Simulation summary

one Ta atom on free-standing monolayer 1H-WSe2 with two neighbouring empty Se columns, at the transition state for passing through by r2SCAN+rVV10 => deformation energy of the sheet 3.12 eV
CH4 adsorbed on GaN(0001) with NH2 on 3/4 of the top Ga atoms and NH3 on the remaining 1/4, not dissociated, surface concentration 0.95E14 cm-2 by r2SCAN+rVV10 (remark: the slab has an unscreened polarization field) => deformation energy of the surface 0.00 eV, deformation energy of the adsorbate 0.00 eV, interaction energy of the deformed adsorbate and surface -0.14 eV, nonlocal dispersion term of the adsorption energy -0.09 eV, zero-point energy change on adsorption 0.03 eV, highest harmonic wavenumber of the adsorbate 3146 cm-1
the (22-43) twin boundary in WC-type TaN by r2SCAN (remark: not checked against measurements) => grain boundary energy 3.346 J/m², excess volume per area 0.80 Å
amorphous SiO2 film surface with an areal OH density of 4.1/nm², reaction O-H* + Hf(NMe2)4 → O-Hf(NMe2)3* + HNMe2 (Hf(NMe2)4 = tetrakis(dimethylamido)hafnium) at a full inhibitor layer of trimethoxy(phenyl)silane (bound by SiPh(OMe)3 + H* → SiC8H11O2* + CH4O; 2.1 per nm²), 1.45 nm² periodic slab model by r2SCAN+rVV10 (remark: not checked against measurements; one patch of a glass that a learned potential made; the slab has a lower form; the top may be a constrained point on the way into the layer) => transition-state energy (relative to the separated reactants) -0.32 eV, activation barrier (from the adsorbed state) 0.55 eV
[TiCl(H2O)5]³⁺ dissolved in water, octahedral structure, 2S + 1 = 1 by B3LYP-D4/C-PCM with 12 explicit outer waters => mean bond length from Ti to Cl 2.267 Å, mean bond length from Ti to water 1.980 Å, number of hydrogen bonds donated to the outer waters 10, number of hydrogen bonds accepted from the outer waters 0.00
W native oxide, modeled as a-WO3 with 4.1 OH/nm², reaction Ru(C6H6)(chd) → C12H13Ru* + H* (by C-H scission; Ru(C6H6)(chd) = (benzene)(1,3-cyclohexadiene)ruthenium), supercell area 1.46 nm², p_gas = 10 Pa by transition-state theory on r2SCAN+rVV10 (remark: this method missed its lab check on sticking probabilities; a lower path may exist; one patch of a glass that a learned potential made; with estimated vibrations) => log10 of the prefactor of the reaction from the adsorbed state in s⁻¹ (250 °C) 12.7, log10 of the rate constant of the reaction from the adsorbed state in s⁻¹ (250 °C) -0.7
diffusion of an interstitial Al atom along the Σ5[001](210) symmetric tilt GB in RuAl (CsCl structure) by r2SCAN (remark: not checked against measurements) => migration barrier (along [001]) 1.16 eV, migration barrier (along [1-20]) 2.91 eV
β-phase Si3N4(0001) with surface group densities of 6.0 nm⁻² (NH2) and 6.0 nm⁻² (NH), reaction N-H* + Ta(NMe2)5 → N-Ta(NMe2)4* + HNMe2 (first ligand exchange), 1.50 nm² simulation cell by ωB97M-V//r2SCAN+rVV10 (remark: r2SCAN+rVV10 missed its lab check on barriers) => activation barrier (from the adsorbed state) 1.59 eV, transition-state energy (relative to the separated reactants) 0.79 eV, reverse barrier (from the adsorbed products) 0.63 eV
Si(100)-2×1 with the dangling bond of every dimer atom saturated by one Cl, etch step (*Si)2(*SiCl)SiCl + Br2(g) → (*Si)2SiBrCl + *SiBrCl (Br2 breaking the Si-Si dimer bond), lateral cell size: 1.18 nm² by rev-vdW-DF2//r2SCAN+rVV10 (remark: r2SCAN+rVV10 missed its lab check on barriers; a ligand bridges two atoms, which the equation doesn't show; a lower path may exist) => reverse barrier 0.97 eV
clean tungsten (110) surface, reaction Mo(CO)6 → Mo(CO)5* + CO* at a full inhibitor layer of trimethoxy(propyl)silane (bound by Si(nPr)(OMe)3 → SiC5H13O2* + CH2O* + ½ H2; 2.0 per nm²), less one molecule per cell,, 1.48 nm² periodic slab model by optB88-vdW//r2SCAN+rVV10 (remark: not checked against measurements; the reference layer relaxed to a lower form) => reaction energy (from the separated reactants to the adsorbed products) -4.24 eV
HfZrO4 (space group P-1), interstitial B, an ordered alloy by DD-RSH-CAM => distance from the B atom to its nearest neighbour, O (charge +3) 1.44 Å, distance from the B atom to its nearest neighbour, O (charge +1) 1.39 Å, distance from the B atom to its nearest neighbour, O (charge 0) 1.45 Å, distance from the B atom to its nearest neighbour, O (charge -1) 1.50 Å
the reaction SiH2F2* → SiHF2* + H* on Rh(211) by RPBE//rev-vdW-DF2 (remark: it probably has a faster way to split; no saddle, as the path falls straight to the products; a reactant or product has no intact minimum; further bonds break past the saddle) => energy of the proposed path's top relative to the gas-phase reactant -1.87 eV
bilayer of a-HfO2 on top of a-Al2O3, Hf atom (bonded to 6 O at 1.92 to 2.23 Å; 3.0 Å from the defect's centre; 5.9 Å into the amorphous HfO2 from the interface) at interstitial H (charge +1; 4.7 Å into the amorphous HfO2 from the interface) in a stack by r2SCAN ΔSCF on HSE06 geometries (remark: atoms' shifts narrowly missed their lab check; one small model of the interface; the frozen core made Hf's shifts 21% too large in test molecules) => core-level Hf 4f binding-energy shift (relative to the mean line inside the amorphous HfO2 without the defect) -0.16 eV
PtSi(011) surface reaction SiCl3OC(CH3)(CHC(CH3)(O)) → SiCl2OC(CH3)(CHC(CH3)(O)) + Cl (all species adsorbed, Si termination, axes b < a < c) by harmonic transition-state theory on optB88-vdW//rev-vdW-DF2 (remark: the same calculation in rev-vdW-DF2 missed its lab check on barriers) => log10 of the backward rate constant in s⁻¹ (300 °C, per site at unit coverages) -5.9, log10 of the reaction probability per collision from the gas (300 °C) 0.0
elementary step Al(CH3)F* + * → AlF* + CH3* on Mo(110) by harmonic transition-state theory on r2SCAN+rVV10//rev-vdW-DF2 (remark: the same calculation in rev-vdW-DF2 missed its lab check on barriers; no saddle, as the path falls straight to the products) => log10 of the forward rate constant in s⁻¹ (200 °C) 12.8, log10 of the forward rate constant in s⁻¹ (300 °C) 12.6, log10 of the forward rate constant in s⁻¹ (400 °C) 12.4, log10 of the backward rate constant in s⁻¹ (300 °C, per site at unit coverages) 7.4
gaseous WF5, name: tungsten pentafluoride by ωB97M-V without VV10//ωB97X-D3(BJ) => dipole moment 0.72 D